DFT results

second transition state in the aqueous cleavage of the Si-N bond of SiF2-NH in the ring SiF2NH(SiH2NH)3 (a cluster model of silicon nitride) by HF, 3 further explicit waters, etchant at 1 mol/L, associative path; at this point: H transfer by ωB97M-V/SMD//B3LYP-D4 → WBI of the Si–N bond to the leaving group 0.63, net atomic charge of the silicon centre from intrinsic atomic orbitals 1.92 e, IAO-derived partial atomic charge on the N being displaced -1.10 e
sixth transition state in the aqueous cleavage of the Si-N bond of SiF3-NHSiF3 (a cluster model of silicon nitride) by HF2⁻, 3 further explicit waters, etchant at 1 mol/L, associative path; at this point: Si-N breaks by ωB97M-V/SMD//B3LYP-D4 → WBI of the Si–N bond to the leaving group 0.08, net atomic charge of the silicon centre from intrinsic atomic orbitals 2.02 e, IAO-derived partial atomic charge on the N being displaced -1.03 e
the third transition state in the aqueous cleavage of the Si-N bond of Si(NH2)3-NH2 (a cluster model of silicon nitride) by acid hydrolysis with H3O⁺, 2 further explicit waters, etchant at 1 mol/L, associative path; at this point: Si-N breaks by ωB97M-V/SMD//B3LYP-D4 → WBI of the Si–N bond to the leaving group 0.13, net atomic charge of the silicon centre from intrinsic atomic orbitals 1.81 e, IAO-derived partial atomic charge on the N being displaced -0.84 e
third intermediate along the aqueous, H₃PO₄-aided hydrolysis pathway of silicon nitride, modeled as Si-N bond cleavage in the SiF₃-NHSi(OH)₃ cluster, 3 further explicit waters, etchant at 1 mol/L, associative path; at this point: adduct by ωB97M-V/SMD//B3LYP-D4 → WBI of the Si–N bond to the leaving group 0.46, net atomic charge of the silicon centre from intrinsic atomic orbitals 1.94 e, IAO-derived partial atomic charge on the N being displaced -0.96 e
first TS of Si-N bond scission by the HF₂⁻ ion in aqueous solution (Si(OH)₃-NH₂ cluster model of silicon nitride), 2 further explicit waters, etchant at 1 mol/L, associative path; at this point: Si-F forms by ωB97M-V/SMD//B3LYP-D4 → WBI of the Si–N bond to the leaving group 0.49, net atomic charge of the silicon centre from intrinsic atomic orbitals 1.90 e, IAO-derived partial atomic charge on the N being displaced -0.78 e, Wiberg bond index (WBI) for the incipient Si–F bond 0.15
second intermediate in the aqueous cleavage of the Si-N bond of Si(NH₂)₃-NH₂ (a cluster model of silicon nitride) by F⁻, 2 further explicit waters, etchant at 1 mol/L, associative path; at this point: adduct by ωB97M-V/SMD//B3LYP-D4 → WBI of the Si–N bond to the leaving group 0.42, net atomic charge of the silicon centre from intrinsic atomic orbitals 1.76 e, IAO-derived partial atomic charge on the N being displaced -0.79 e, WBI of the newly formed Si–F bond 0.47
first intermediate in the aqueous cleavage of the Si-N bond of Si(NHSiH3)2F-NHSiH3 (a cluster model of silicon nitride) by HF with H3PO4, 3 further explicit waters, etchant at 1 mol/L, its parts already together, associative path; at this point: adduct by ωB97M-V/SMD//B3LYP-D4 → WBI of the Si–N bond to the leaving group 0.79, IAO-derived partial atomic charge on the N being displaced -1.17 e
second transition state of Si-N bond rupture in the wet etching of SiCN by aqueous OH⁻ (cluster model SiF₃-N(CH₃)₂), 3 further explicit waters, etchant at 1 mol/L, associative path; at this point: H transfer by ωB97M-V/SMD//B3LYP-D4 → WBI of the Si–N bond to the leaving group 0.57, net atomic charge of the silicon centre from intrinsic atomic orbitals 1.97 e, IAO-derived partial atomic charge on the N being displaced -0.59 e
second intermediate in the aqueous cleavage of the Si-N bond of SiF2-NH in the ring SiF2NH(SiH2NH)3 (a cluster model of silicon nitride) by HF with H3O⁺, 3 further explicit waters, etchant at 1 mol/L, its parts already together, associative path; at this point: adduct by ωB97M-V/SMD//B3LYP-D4 → WBI of the Si–N bond to the leaving group 0.54, net atomic charge of the silicon centre from intrinsic atomic orbitals 1.96 e, IAO-derived partial atomic charge on the N being displaced -0.97 e
first transition state in the aqueous cleavage of the Si-N bond of Si(OPO(OH)2)(OH)2-NHSiH3 (a cluster model of nitride in phosphoric acid) by two HF, 3 further explicit waters, etchant at 1 mol/L, its parts already together, associative path; at this point: Si-F forms by ωB97M-V/SMD//B3LYP-D4 → WBI of the Si–N bond to the leaving group 0.80, net atomic charge of the silicon centre from intrinsic atomic orbitals 1.87 e, IAO-derived partial atomic charge on the N being displaced -1.19 e, Wiberg bond index (WBI) for the incipient Si–F bond 0.25
third saddle point on the path by which the HF₂⁻ anion cleaves the Si–N bond of the silicon nitride model compound Si(NH₂)₂(OH)-NHSiH₃ in water, 1 further explicit water, etchant at 1 mol/L, associative path; at this point: H transfer by ωB97M-V/SMD//B3LYP-D4 → WBI of the Si–N bond to the leaving group 0.54, net atomic charge of the silicon centre from intrinsic atomic orbitals 1.77 e, IAO-derived partial atomic charge on the N being displaced -1.05 e
second transition state in the aqueous cleavage of the Si-N bond of Si(OSi(OH)3)(OH)2-NHSiH3 (a cluster model of nitride with silica on it) by HF with H3PO4, 3 further explicit waters, etchant at 1 mol/L, its parts already together, associative path; at this point: Si-N breaks by ωB97M-V/SMD//B3LYP-D4 → WBI of the Si–N bond to the leaving group 0.22, net atomic charge of the silicon centre from intrinsic atomic orbitals 1.95 e, IAO-derived partial atomic charge on the N being displaced -0.98 e
the second transition state in the aqueous cleavage of the Si-N bond of Si(NHSiH3)F2-NHSiH3 (a cluster model of silicon nitride) by OH⁻ with N(CH3)4⁺, 3 further explicit waters, etchant at 1 mol/L, its parts already together, associative path; at this point: H transfer by ωB97M-V/SMD//B3LYP-D4 → WBI of the Si–N bond to the leaving group 0.51, net atomic charge of the silicon centre from intrinsic atomic orbitals 1.87 e, IAO-derived partial atomic charge on the N being displaced -1.03 e
Int-1 in the proton-assisted (H₃O⁺) aqueous hydrolysis of the Si-N bond in the silicon nitride model Si(OH)₃-NHSi(NH₂)₃, 3 further explicit waters, etchant at 1 mol/L, associative path; at this point: adduct by ωB97M-V/SMD//B3LYP-D4 → WBI of the Si–N bond to the leaving group 0.42, net atomic charge of the silicon centre from intrinsic atomic orbitals 1.86 e, IAO-derived partial atomic charge on the N being displaced -0.95 e
the second transition state in the aqueous cleavage of the Si-N bond of Si(NHSiH3)2F-NHSiH3 (a cluster model of silicon nitride) by acetic acid, 3 further explicit waters, etchant at 1 mol/L, associative path; at this point: Si-N breaks by ωB97M-V/SMD//B3LYP-D4 → WBI of the Si–N bond to the leaving group 0.15, net atomic charge of the silicon centre from intrinsic atomic orbitals 1.85 e, IAO-derived partial atomic charge on the N being displaced -1.00 e
fifth transition state in the aqueous cleavage of the Si-N bond of Si(NHSiH3)F2-NHSiH3 (a cluster model of silicon nitride) by two HF, 3 further explicit waters, etchant at 1 mol/L, its parts already together, associative path; at this point: 2 H transfers by ωB97M-V/SMD//B3LYP-D4 → WBI of the Si–N bond to the leaving group 0.46, net atomic charge of the silicon centre from intrinsic atomic orbitals 1.91 e, IAO-derived partial atomic charge on the N being displaced -0.92 e
the second transition state in the aqueous cleavage of the Si-N bond of Si(NH2)(OH)2-NH2 (a cluster model of silicon nitride) by H2PO4⁻, 3 further explicit waters, etchant at 1 mol/L, associative path; at this point: H transfer by ωB97M-V/SMD//B3LYP-D4 → WBI of the Si–N bond to the leaving group 0.41, net atomic charge of the silicon centre from intrinsic atomic orbitals 1.79 e, IAO-derived partial atomic charge on the N being displaced -0.76 e
first transition state in the aqueous cleavage of the Si-N bond of Si(OSiH3)(NH2)2-NHSiH3 (a cluster model of silicon oxynitride) by F⁻ with NH4⁺, 3 further explicit waters, etchant at 1 mol/L, its parts already together, associative path; at this point: Si-F forms by ωB97M-V/SMD//B3LYP-D4 → WBI of the Si–N bond to the leaving group 0.76, net atomic charge of the silicon centre from intrinsic atomic orbitals 1.78 e, IAO-derived partial atomic charge on the N being displaced -1.19 e, Wiberg bond index (WBI) for the incipient Si–F bond 0.14
transition state 3 of the Si(CH₃)(NH₂)₂-NHSiH₃ + H₂F₃⁻ reaction in water (Si–N scission pathway, cluster model of SiCN), 3 further explicit waters, etchant at 1 mol/L, associative path; at this point: Si-F forms by ωB97M-V/SMD//B3LYP-D4 → WBI of the Si–N bond to the leaving group 0.70, net atomic charge of the silicon centre from intrinsic atomic orbitals 1.71 e, IAO-derived partial atomic charge on the N being displaced -1.18 e, Wiberg bond index (WBI) for the incipient Si–F bond 0.12
first intermediate (INT1) in the aqueous reaction of H₃PO₄ with SiF₃-NHSi(NH₂)₃ (silicon nitride cluster model, Si-N scission), 3 further explicit waters, etchant at 1 mol/L, associative path; at this point: adduct by ωB97M-V/SMD//B3LYP-D4 → WBI of the Si–N bond to the leaving group 0.72, net atomic charge of the silicon centre from intrinsic atomic orbitals 1.98 e, IAO-derived partial atomic charge on the N being displaced -1.18 e, WBI of the newly formed Si–O bond 0.52
2nd intermediate in Si-N cleavage with HF₂⁻(aq) as the etching species and the SiF₃-N(CH₃)₂ cluster standing in for SiCN, 3 further explicit waters, etchant at 1 mol/L, associative path; at this point: adduct by ωB97M-V/SMD//B3LYP-D4 → WBI of the Si–N bond to the leaving group 0.47, net atomic charge of the silicon centre from intrinsic atomic orbitals 2.06 e, IAO-derived partial atomic charge on the N being displaced -0.50 e
IM3 in the aqueous-phase reaction of HF₂⁻ with the Si-N bond of Si(NH₂)₂(OH)-NHSiH₃ (Si₃N₄ cluster model), 2 further explicit waters, etchant at 1 mol/L, associative path; at this point: adduct by ωB97M-V/SMD//B3LYP-D4 → WBI of the Si–N bond to the leaving group 0.41, net atomic charge of the silicon centre from intrinsic atomic orbitals 1.83 e, IAO-derived partial atomic charge on the N being displaced -0.96 e
INT2 on the aqueous-phase pathway for Si–N bond breaking by H₃PO₄ in the SiF₃-NHSi(OH)₃ cluster model of silicon nitride, 3 further explicit waters, etchant at 1 mol/L, associative path; at this point: adduct by ωB97M-V/SMD//B3LYP-D4 → WBI of the Si–N bond to the leaving group 0.45, net atomic charge of the silicon centre from intrinsic atomic orbitals 2.04 e, IAO-derived partial atomic charge on the N being displaced -0.97 e, WBI of the newly formed Si–O bond 0.63
fourth transition state (TS4) of HF₂⁻ attack on the Si-N bond of the silicon nitride model cluster SiF₃-NHSi(NH₂)₃ in water, 3 further explicit waters, etchant at 1 mol/L, associative path; at this point: Si-N breaks by ωB97M-V/SMD//B3LYP-D4 → WBI of the Si–N bond to the leaving group 0.03, net atomic charge of the silicon centre from intrinsic atomic orbitals 2.08 e, IAO-derived partial atomic charge on the N being displaced -1.03 e
INT1 for H₃PO₄-aided hydrolysis of the Si–N bond in Si(OH)₃–NHSi(CH₃)₃ (SiCN cluster model) in water, 3 further explicit waters, etchant at 1 mol/L, associative path; at this point: adduct by ωB97M-V/SMD//B3LYP-D4 → WBI of the Si–N bond to the leaving group 0.48, net atomic charge of the silicon centre from intrinsic atomic orbitals 1.85 e, IAO-derived partial atomic charge on the N being displaced -0.92 e
first transition state of wet H₃PO₄ etching of the Si-N bond in Si(OH)F₂-NHSiH₃, a silicon nitride cluster model, with H₃O⁺ in the solution, 3 further explicit waters, etchant at 1 mol/L, its parts already together, associative path; at this point: Si-O forms by ωB97M-V/SMD//B3LYP-D4 → WBI of the Si–N bond to the leaving group 0.84, net atomic charge of the silicon centre from intrinsic atomic orbitals 1.97 e, IAO-derived partial atomic charge on the N being displaced -1.20 e, Wiberg bond index (WBI) for the incipient Si–O bond 0.18
second intermediate that forms as the H₂PO₄⁻ ion splits the Si–N bond of an aqueous Si(NH₂)(OH)₂-N(SiH₃)₂ cluster used to model Si3N4, 3 further explicit waters, etchant at 1 mol/L, associative path; at this point: adduct by ωB97M-V/SMD//B3LYP-D4 → WBI of the Si–N bond to the leaving group 0.40, net atomic charge of the silicon centre from intrinsic atomic orbitals 1.84 e, IAO-derived partial atomic charge on the N being displaced -1.11 e
the second transition state in the aqueous cleavage of the Si-N bond of Si(SiH3)2(NH2)-NHSiH3 (a cluster model of silicon-rich nitride) by OH⁻, 3 further explicit waters, etchant at 1 mol/L, associative path; at this point: H transfer by ωB97M-V/SMD//B3LYP-D4 → WBI of the Si–N bond to the leaving group 0.75, net atomic charge of the silicon centre from intrinsic atomic orbitals 1.15 e, IAO-derived partial atomic charge on the N being displaced -1.16 e
second intermediate that forms as the HF₂⁻ ion splits the Si–N bond of an aqueous SiF₃-NHSiH₃ cluster used to model Si3N4, 1 further explicit water, etchant at 1 mol/L, associative path; at this point: adduct by ωB97M-V/SMD//B3LYP-D4 → WBI of the Si–N bond to the leaving group 0.40, net atomic charge of the silicon centre from intrinsic atomic orbitals 1.97 e, IAO-derived partial atomic charge on the N being displaced -0.94 e, WBI of the newly formed Si–O bond 0.53
third transition state in the aqueous cleavage of the Si-N bond of Si(NHSiH3)(NH2)2-NH2 (a cluster model of silicon nitride) by HF with H3PO4, 3 further explicit waters, etchant at 1 mol/L, its parts already together, associative path; at this point: H transfer by ωB97M-V/SMD//B3LYP-D4 → WBI of the Si–N bond to the leaving group 0.45, net atomic charge of the silicon centre from intrinsic atomic orbitals 1.74 e, IAO-derived partial atomic charge on the N being displaced -0.75 e
fourth transition state in the aqueous cleavage of the Si-N bond of Si(NH2)2(OH)-N(SiH3)2 (a cluster model of silicon nitride) by HF with HCl, 3 further explicit waters, etchant at 1 mol/L, its parts already together, associative path; at this point: H transfer by ωB97M-V/SMD//B3LYP-D4 → WBI of the Si–N bond to the leaving group 0.62, net atomic charge of the silicon centre from intrinsic atomic orbitals 1.78 e, IAO-derived partial atomic charge on the N being displaced -1.32 e
fifth transition state in the aqueous cleavage of the Si-N bond of SiF3-NHSi(OH)3 (a cluster model of silicon nitride) by H3PO4, 3 further explicit waters, etchant at 1 mol/L, associative path; at this point: Si-N breaks by ωB97M-V/SMD//B3LYP-D4 → WBI of the Si–N bond to the leaving group 0.05, net atomic charge of the silicon centre from intrinsic atomic orbitals 2.01 e, IAO-derived partial atomic charge on the N being displaced -1.05 e